DFT results

## YZnAsO (No. 129)
r²SCAN+rVV10 results
V/N: 17.0 Å^3/atom

## SrB$_4$O$_7$ (No. 31)
DFT (r2SCAN) results
incompressibility: 160 GPa

## Ta$_{15}$C$_{13}$ (No. 71), partner: TiN(001), face: (0 0 1)
a learned potential, on a structure that it relaxed and DFT didn't results
interfacial adhesion work W$_{adh}$ with TiN(001) (relaxed and evaluated with an ML potential, without DFT relaxation): 3.40 J/m^2

## AuScW$_2$N$_4$ (No. 166)
DFT (r2SCAN) results
incompressibility: 278 GPa